Simulation summary

compound; symmetry; case; theory; remark; result
Ag2CuAu2; I4mm; -; HSE; -; formation energy -0.02 eV per atom
C6H18N8O6Te2; P-1; -; r²SCAN+rVV10; -; calculated band gap 2.40 eV
CaPdPO₆; P312; -3.6% (0001) biaxial strain; r²SCAN; -; "energy relative to the unstrained cell 35.38 meV/atom; mean in-plane stress, positive in tension -14.20 GPa"
Hf₅Mn₄Cu; P4/mmm; uniaxial strain ∥ [110]: +2.4%; GGA-PBEsol; -; "lattice constant a 3.151 Å; lattice constant c 15.71 Å; density 12.52 g/cm³; mean distance to the nearest neighbour 2.671 Å; shortest distance from Mn to its first shell of neighbours 2.631 Å; longest distance from Mn to its first shell of neighbours 2.768 Å"
SbAlO₃; R3m; -; HSE06+BSE; -; "reflectance at 589 nm 16.12 %; refractive index at 589 nm 2.341"
PbSnSe2; P21/m; -; r²SCAN+rVV10; -; mean distance from the Se site to its first shell of neighbours 2.945 Å
LaCu₆As₂; P4/mmm; -; GGA-PBEsol; -; density of states within about 0.2 eV of the Fermi level 0.364 states/eV per atom
C8H2Cl4O4; C2/m; at 6 GPa; DD-r²SCANH; -; calculated smallest direct gap 5.351 eV
Fe2Pd3Pt2Ni; Pmm2; -; GGA-PBEsol; doubtful; density of states within about 0.2 eV of the Fermi level 0.979 states/eV per atom
TaAsP; P2/c; uniaxial strain ∥ [010]: -0.8%; r²SCAN-L; -; "energy relative to the unstrained cell 0.864 meV/atom; uniaxial stress, positive in tension -1.871 GPa"
V₂ZrCo₃; P4/mmm; -; HSE; -; "density of states within about 0.2 eV of the Fermi level 0.365 states/eV per atom; spin polarisation near the Fermi level 24.90 %; largest spin moment on one atom 1.820 μB"
VTe₅; Cmcm; -; HSE; doubtful: it includes the strain energy of another functional's geometry; formation energy -0.28 eV per atom
Sr2Pd3CdBi4; P-4m2; -; PET-MAD-S 1.6 (machine-learned potential); without LO-TO splitting; highest zone-center phonon 160 cm⁻¹
V₃C; Pmmn; -; GGA-PBEsol; -; formation energy -0.33 eV per atom
Mn₈Co₁₀NiPd; I4/mmm; -1.2% (001) biaxial strain; PET-OMat-S (machine-learned potential); -; volume 11.6 Å³ per atom
y-Y₂Si₂O₇; -; -1% (010) biaxial strain; MACE-MPA-0 (machine-learned potential); -; "energy relative to the unstrained cell 1.408 meV/atom; mean in-plane stress, positive in tension -1.685 GPa"